Calculated properties

According to HSE06, Cd4 Cl1 H8 K2 Mn1 O16 (No. 2) has a theoretical E_gap of 1.64 eV. According to HSE06, Na1 P1 Sr1 (No. 189) has a theoretical E_gap of 2.00 eV.